Simulation summary

* rock-salt zirconium(III) nitride(0 0 1) surface in Fm$\bar{3}$m, no. 225, thickness t = 15.9 Å: r2SCAN mean nearest-neighbour distance 2.261 angstrom, film thickness (nucleus to nucleus) 13.90 angstrom, minimum nearest-neighbour distance 2.178 angstrom